DFT results

Al4SeS3H4 in P1, triclinic by HSE06+D3(BJ) (remark: doubtful: the cell and its end members may not have kept one structure) => enthalpy of mixing ΔH_mix from the P1 end members AlSeH and AlSH 3.370 meV/atom